Computed values

* NpCo2Ge2 (space group I4/mmm): HSE12s magnetic moment per atom 1.4 μB/atom